Calculated properties

Within G0W0+BSE, NaAlSe2 (space group I4/mcm) is found to have a refractive index n at 589 nm with electron-hole interaction of 2.485.